First-principles data

At the r2SCAN + SOC level, PbCl2-type ThS2 [Pnma] shows an undoped Seebeck coefficient at 900 K of -7 μV/K.

According to DFT-r2SCAN, amorphous Ti56Ta18Si14Zr12 (remark: a learned potential made the glass; the density missed its lab check) has an elastic modulus (E) of 97.566 GPa, a mean coordination by solid-angle shells of 12.180 and a mean bond length by solid-angle shells of 2.925 Å.

At the DFT-r2SCAN level, the Ca-Au-In compound Ca2Au2In3 [C2/m] shows a magnitude of the Au quadrupole coupling constant of 91.1 MHz and a highest Au NQR frequency of 52.4 MHz.

According to DFT-r2SCAN, Y2RuAuC (yttrium ruthenium gold carbide) [P4/mmm] has an electric field gradient (EFG) Vzz at gold nuclei of 2.66 ×10²¹ V/m², an Au quadrupolar asymmetry parameter ηQ of 0.00, a magnitude of the Au quadrupole coupling constant of 35.2 MHz and a highest Au NQR frequency of 17.6 MHz.

According to DFT-r2SCAN, the Rh-Ir-Al compound RhIrAl4 [C2/m] has a Rh quadrupolar asymmetry parameter ηQ of 0.25, an electric field gradient (EFG) Vzz at iridium nuclei of -18.6 ×10²¹ V/m², an Ir quadrupolar asymmetry parameter ηQ of 0.32, a magnitude of the Ir quadrupole coupling constant of 367 MHz and a highest Ir NQR frequency of 187 MHz.

According to r2SCAN+rVV10, CuCdCl4·4H2O [P-1] has a √⟨u_a²⟩ of Cu at 298 K of 0.148 Å, an RMS atomic displacement (Cu, b axis, 298 K) of 0.133 Å, an rms vibrational amplitude of copper in the c direction at 298 K of 0.140 Å, a √⟨u_a²⟩ of Cd at 298 K of 0.118 Å, an RMS atomic displacement (Cd, b axis, 298 K) of 0.155 Å and an rms vibrational amplitude of cadmium in the c direction at 298 K of 0.127 Å.

At the r2SCAN + SOC level, holes in CaAl4Si2O10(OH)2 [Cc] (remark: The holes are so heavy that they may hop rather than move in bands, which the calculation assumes) shows a thermopower S with 1e+18 carriers/cm³ at 300 K of 786 μV/K, a thermopower S with 1e+19 carriers/cm³ at 300 K of 587 μV/K, a thermopower S with 1e+20 carriers/cm³ at 300 K of 388 μV/K and a thermopower S with 1e+21 carriers/cm³ at 300 K of 187 μV/K.

According to DFT-r2SCAN, CrRhO4 [I41md] has a total magnon bandwidth W_mag of 227 meV.

According to r2SCAN + SOC, holes in 21H-SiC [P3m1] has a thermopower S with 1e+18 carriers/cm³ at 300 K of 591 μV/K, a thermopower S with 1e+19 carriers/cm³ at 300 K of 395 μV/K, a thermopower S with 1e+20 carriers/cm³ at 300 K of 213 μV/K and a thermopower S with 1e+21 carriers/cm³ at 300 K of 79 μV/K.

According to r2SCAN with HSE06 band edges, a vacancy on the Nb sublattice (V_Nb) in ilmenite LiNbO3 (at the chemical potential limit most favorable to the defect) has an energy of formation for net charge +3 with the electron chemical potential at the VBM of 1.39 eV, an energy of formation for net charge +2 with the electron chemical potential at the VBM of 2.36 eV, an energy of formation for net charge 0 with the electron chemical potential at the VBM of 5.50 eV, an energy of formation for net charge -1 with the electron chemical potential at the VBM of 8.29 eV, an energy of formation for net charge -2 with the electron chemical potential at the VBM of 11.01 eV and an energy of formation for net charge -4 with the electron chemical potential at the VBM of 17.39 eV.

According to r2SCAN+rVV10, Sr4AsS2 [Cmcm] has an arsenic 4s occupation number per atom of 1.8, an arsenic 4s band centre (filled states only, valence band top at zero) of -9.98 eV, an arsenic 4p occupation number per atom of 4.9, an arsenic 4p band centre (filled states only, valence band top at zero) of -1.93 eV, a sulfur 3p occupation number per atom of 5.4 and a sulfur 3p band centre (filled states only, valence band top at zero) of -3.87 eV.

According to r2SCAN+rVV10, a neutral vacancy on the Ag sublattice (V_Ag) in AgBi6S9 (silver bismuth sulfide) [C2/m] (Ag-rich chemical potentials) (remark: ends as Bi on Ag's site, 4.6 Å from a vacancy of Bi) has a net moment change of 0.0 μB.

According to HSE06 with a spin-orbit shift, 1L-HfS2/1L-Bi2Te2S has a calculated Eg(bottom layer) of 0.576 eV and a calculated Eg(top layer) of 2.007 eV.

According to DFT-r2SCAN, the Sr-Mg-Pt-Ga compound SrMg2PtGa [I4mm] has an electric field gradient (EFG) Vzz at platinum nuclei of -15.3 ×10²¹ V/m² and a Pt quadrupolar asymmetry parameter ηQ of 0.00.

At the DFT-r2SCAN level, ordered Y2Mg0.5Zn0.5 [P4/mmm] shows a Mg quadrupolar asymmetry parameter ηQ of 0.00 and a Zn quadrupolar asymmetry parameter ηQ of 0.00.

At the r2SCAN + SOC level, the V-Mn-Fe compound V2MnFe [P4/mmm] shows a mL(Mn) with spins along the c direction of 0.011 μB, a mL(Fe) with spins along the c direction of 0.044 μB, an orbital contribution to the Mn magnetic moment with spins oriented along the a axis of 0.010 μB and an orbital contribution to the Fe magnetic moment with spins oriented along the a axis of 0.044 μB.

At the r2SCAN+rVV10 with HSE06 band edges level, the BaF2(111)/BaCu2Se2(101) heterointerface shows a valence-band edge of the film above that of the substrate of -5.59 eV and a conduction-band edge of the film above that of the substrate of 1.56 eV.

At the vdW-DF-cx level, CdSb-type ZnSb shows a ΔEf of 0.00 eV/atom. Experimentally, it has a formation enthalpy of -3.6 kcal/mol, or -0.0781 eV/atom (298 K).

At the DFT-r2SCAN level, 197Au Mössbauer spectroscopy of Y-Cu-Au compound YCu2Au4 [I4/mmm] shows a gold quadrupole splitting Δ of 1.78 mm/s, an electric field gradient (EFG) Vzz at gold nuclei of 16.7 ×10²¹ V/m² and an Au quadrupolar asymmetry parameter ηQ of 0.17.

According to DFT-r2SCAN, 193Ir Mössbauer spectroscopy of La-Hf-Ta-Ir compound LaHfTaIr2 [I-4m2] has an iridium quadrupole splitting Δ of -3.42 mm/s, an electric field gradient (EFG) Vzz at iridium nuclei of -21.7 ×10²¹ V/m² and an Ir quadrupolar asymmetry parameter ηQ of 0.37.

According to DFT-r2SCAN, Cu2HgIn2S5 [Cm] has an electric field gradient (EFG) Vzz at mercury nuclei of -15.7 ×10²¹ V/m², a Hg quadrupolar asymmetry parameter ηQ of 0.62, a magnitude of the Hg quadrupole coupling constant of 147 MHz and a highest Hg NQR frequency of 77.9 MHz.

According to r2SCAN with HSE06 band edges, a N-on-O substitution (N_O) in LaZnSbO [P4/nmm] (at the chemical potential limit most favorable to the defect) has a defect formation energy E^f for a mid-gap Fermi level of 0.20 eV.

According to r2SCAN + SOC, NiSe4 (nickel selenide) [P21/c] has a Ni orbital moment for magnetization along [−0.05 0 1] of 0.024 μB and a Ni orbital moment for magnetization along [1 0 0.08] of 0.037 μB.

According to DFT-r2SCAN, Ti3PtC (titanium platinum carbide) [R-3c] has an electric field gradient (EFG) Vzz at platinum nuclei of -10.9 ×10²¹ V/m² and a Pt quadrupolar asymmetry parameter ηQ of 0.00.

At the r2SCAN + SOC level, La2Fe3Co [R-3m] shows a magnetocrystalline anisotropy constant of -0.39 MJ/m³ and a magneto-crystalline anisotropy energy E_MCA of -0.065 meV per magnetic atom.

According to r2SCAN + SOC, BaMnGaF7 (barium manganese gallium fluoride) [C2/c] has a magnetocrystalline anisotropy constant of 0.0093 MJ/m³ and a magneto-crystalline anisotropy energy E_MCA of 0.0078 meV per magnetic atom.

At the DFT-r2SCAN level, Rh3PtB [C2/m] shows an electric field gradient (EFG) Vzz at platinum nuclei of -3.26 ×10²¹ V/m², a Pt quadrupolar asymmetry parameter ηQ of 0.11 and a B quadrupolar asymmetry parameter ηQ of 0.38.

At the DFT-r2SCAN level, the Sr-Ir-Al compound SrIr2Al10 [Cmcm] shows a magnitude of the Ir quadrupole coupling constant of 128 MHz and a highest Ir NQR frequency of 67.3 MHz.

At the DFT-r2SCAN level, the 197Au Mössbauer spectrum of BaAuZn3 [I4mm] shows a gold quadrupole splitting Δ of -1.10 mm/s, an electric field gradient (EFG) Vzz at gold nuclei of -10.4 ×10²¹ V/m² and an Au quadrupolar asymmetry parameter ηQ of 0.00.

At the r2SCAN + SOC level, MnCo4Ge6 (manganese cobalt germanide) [I-42m] shows a mL(Mn) with spins along the c direction of 0.010 μB and an orbital contribution to the Mn magnetic moment with spins oriented along the a axis of 0.010 μB.

According to r2SCAN+rVV10, Pu3ICl7 [P3m1] has an electric field gradient (EFG) Vzz at iodine nuclei of -0.76 ×10²¹ V/m², an I quadrupolar asymmetry parameter ηQ of 0.54, a magnitude of the I quadrupole coupling constant of 12.6 MHz and a highest I NQR frequency of 3.59 MHz.

According to r2SCAN+U+rVV10, TlHgVCl4 (thallium mercury vanadium chloride) [P21/m] has an electric field gradient (EFG) Vzz at mercury nuclei of 3.69 ×10²¹ V/m², a Hg quadrupolar asymmetry parameter ηQ of 0.13, a magnitude of the Hg quadrupole coupling constant of 34.6 MHz and a highest Hg NQR frequency of 17.3 MHz.